First-principles data

* β-Ga2O3 in C2/m, beryllium incorporated on the gallium sublattice next to carbon incorporated on the oxygen sublattice, ground-state structure at each charge state q: r2SCAN meta-GGA (remark: its two charges lie on unlike sites or axes; not checked against measurements) charge-state transition level (3+/+) referenced to the VBM 1.99 eV, pressure coefficient of the (+3/+1) transition level relative to the valence band maximum -3 meV/GPa, pressure coefficient of EC − ε(+3/+1) 48 meV/GPa
* Ge(001)-(2×1):H surface, apart from the reacting sites, reaction SnCl4(g) → SnCl3* + Cl* (dissociative adsorption) at the two atoms of one dimer (bare Ge and bare Ge), lateral cell area of 2.56 nm²: rev-vdW-DF2//r2SCAN+rVV10 (remark: not checked against measurements) ΔE_rxn from the separated reactants to the product -2.33 eV
* c-Si, substitutional bismuth next to substitutional sulfur, charge 0, Cs but nearly C3v symmetry, atom: the defect's S, with 3 Si as neighbours: PBEsol at r2SCAN's lattice highest single-atom vibrational wavenumber in a 64-site cell with one k-point and all other atoms frozen 276 cm⁻¹
* amorphous In-Zn oxide (In:Zn = 2:1), Zn atom (bonded to 4 O; to 5 O without the defect; 2.50 Å from the defect) at an O vacancy (charge +2; the missing O was bonded to 2 In and 2 Zn; nearest metals Zn at 2.1 Å, In at 2.4 Å, Zn at 2.5 Å, In at 2.7 Å and In at 3.2 Å): r2SCAN meta-GGA (remark: such values missed their lab check; a learned potential made the glass) ⁶⁷Zn quadrupole coupling constant (C_Q) -18.0 MHz, ηQ 0.44
* amorphous ternary oxide containing gallium and zinc in a mole ratio of 1 to 2, O atom (bonded to 2 Ga and 2 Zn; 3.62 Å from the defect) at interstitial H (charge +1; as a hydroxyl; nearest metals Zn at 2.3 Å, Zn at 2.5 Å, Ga at 2.6 Å, Zn at 2.8 Å and Ga at 2.9 Å): r2SCAN meta-GGA (remark: such values missed their lab check; a learned potential made the glass; includes a lasting rearrangement of the glass) ¹⁷O quadrupolar coupling constant C_Q 2.71 MHz, ηQ 0.61
* missing O atom near the interface of an Al2O3 film on In0.5Ga0.5As(110), a-Al2O3 region, distance d = 0.3 Å from interface 1, Al2O3 on the top In0.5Ga0.5As(110) face: HISS (remark: one site in one model; shallow levels aren't counted; includes a wider rearrangement of the stack; the carrier is trapped on other atoms nearby) stable charge state at the VBM of In0.5Ga0.5As 1 e, q (EF at In0.5Ga0.5As CBM) 0.00 e
* gaseous Se(SiH3), name: (silyl)selenium: binary-encounter-Bethe (BEB) theory on G0W0 levels//ωB97X-D3(BJ) (remark: not checked against measurements) total electron impact ionisation cross-section at 10 eV 0.115 Å², total electron impact ionisation cross-section at 12 eV 0.711 Å², total electron impact ionisation cross-section at 15 eV 2.24 Å², total electron impact ionisation cross-section at 20 eV 4.62 Å², total electron impact ionisation cross-section at 30 eV 7.54 Å², total electron impact ionisation cross-section at 50 eV 9.15 Å²
* sphalerite-type Zn0.67Mg0.33O with 4.17% Li occupancy of the cation sites and a compensating vacancy fraction of 2.08% on the O sites, cell and ions relaxed to zero stress, single Zn30Mg16Li2O47 SQS cell: r2SCAN+rVV10 V per cation 23.48 Å^3